r2SCAN on r2SCAN+rVV10 geometries run on α-cristobalite SiO2(101) with 2.4 OSiMe3 and 2.4 OH per nm², O atom (in C4H8O; bonded to C, and to Si of the surface) of reacted butanal (turned into C5H11O (with CH3 from the slab, on Si)), coverage 0.61 per nm² (remark: one of several forms of this termination; other products may be lower) finished: ground-state q_Bader(O) = -1.39 e, net Bader charge of the core-ionized oxygen atom, core-hole charge included = -0.79 e, adsorbate Bader electron gain in the core-hole state (overstates charge transfer) = 0.33